First-principles data

zincite (OZn), Na_{Zn}–Li_{i} center, charge 0, atom: Na with 4 O at 2.13 to 2.26 Å and 1 Li at 2.41 Å, part of the defect by PBEsol ΔSCF on r2SCAN geometries (remark: such values missed their lab check, which had only other elements) => core-level Na 1s binding-energy shift (relative to Na on Zn's site at charge -1) 0.77 eV